Calculated properties

According to SevenNet-l3i5 (machine-learned potential), Pt$_2$MnSc (space group I4/mmm) has a lowest optical phonon at the zone centre (negative if imaginary) of 86.86 cm⁻¹.